Calculated properties

Formula & Space group & System & Theory & Remark & Result \\
\hline
ScAs3Se4Te2 & Cm & - & PET-OMAD-S+D3(BJ) (machine-learned potential) & - & volume 23 Å³ per atom \\
Ga$_{2}$GeTe & I$\bar{4}$2d & (001) biaxial strain, ε$_{∥}$ = +3%, ε$_{⊥}$ = 0 & LAK & - & computed smallest direct gap 0.525 eV \\
LaCuAl & P-62m & - & vdW-DF-cx & - & computed band gap 0.0 eV \\
La6Al2O & Fm-3m & - & vdW-DF-cx & doubtful: it includes the strain energy of another functional's geometry & formation energy -0.8 eV per atom \\
molybdenum silicide (Mo$_{2}$Si) & P4/nmm & cell parameters taken from Ti$_{2}$Si & r²SCAN+SOC & - & computed band gap 0.0 eV \\
magnesium cadmium zinc telluride (Mg$_{2}$CdZnTe$_{4}$) & Cm & - & PET-OMat-S (machine-learned potential) & - & volume 34 Å³ per atom \\
FLiO$_{3}$S & C2/m & (001)-plane biaxial strain: -1.5% & r²SCAN+D3(BJ) & - & longest distance from F to its first shell of neighbours 1.570 Å; strain normal to the (001) plane 0.957 % \\
LiAgGa2Se4 & I-42m & - & DFT (PBEsol) & doubtful & hole mass (harmonic mean over directions) 0.328 m_e \\